According to VASP (HSE06 single points, Freysoldt), threefold vacancy beside Ti in HfO2 at Δμ(O) = −3 eV (remark: Fermi level 2 eV below the conduction edge) has a formation energy of 2.91 eV.

At the r2SCAN level, Ni2Pd2Rh (I4mm) shows a largest atomic moment of 1.04 μB, a magnetisation of 0.63 T, a size of the spin polarisation at Fermi level of 67 % and a lead of parallel spins over the best other order of 10 meV per magnetic atom.

At the r2SCAN+rVV10 level, AgAlGeSe4 (I-4) shows a net moment of 0.0 μB/atom.

According to r2SCAN, the (103) facet of anti-ThCr2Si2-type BiLa2O2 has a work function of 2.8 eV.

According to r2SCAN, ScPdAl2 (Cmcm) has a volume of 17 Å³/atom.

According to PBE, the (100) facet of LiPt2 (Fd-3m) has a surface energy of 1.3 J/m2.

According to r2SCAN+rVV10, F3Mg3N (Pm-3m) has a net moment of 0.0 μB/atom.

At the r2SCAN, with faces that PET-OMat relaxed and DFT didn't level, Hf3Mg2 (P-3m1) (face: (0 0 1)) shows a formation energy of a 5 nm particle, from slabs that a learned potential alone relaxed of 0.255 eV per atom.

At the r2SCAN level, P2RuTcTh (P4/nmm) shows an energy of formation of -1.0 eV/atom.

According to PBE-D3(BJ), GeO2-LAU at T = 220 K and p = 1 bar has an energy above the quartz form of 13.6 kJ/mol per T.

According to r2SCAN+rVV10, Pb2HgO2I2 (C2/m) has a net moment of 0.0 μB/atom.

According to HSE with exact exchange tuned to Koopmans' condition for each design, h⁺ in MgO at +2% and −1% strain has a self-trapping energy of 0.381 eV, a hopping barrier of 0.126 eV, an optical depth of 1.80 eV and an energy left once the hole has gone of 0.000 eV.

According to r2SCAN, H2Lu2Pt (P-3m1) has a net moment of 0.0 μB/atom.

According to r2SCAN+U, F4LiNi (C2/m) has a density of 3.89 g/cm³ and an energy above competing phases of 8 meV/atom.

According to r2SCAN, LuPd2Zr (P4/mmm) has an energy of formation of -0.8 eV/atom.

According to r2SCAN+rVV10, fcc H3La has a density of 5.50 g/cm³, an energy above competing phases of -32 meV/atom and a cohesive energy of 3.51 eV/atom. In experiments on it, the density is 5.36 g/cm³ (cubic, 298 K).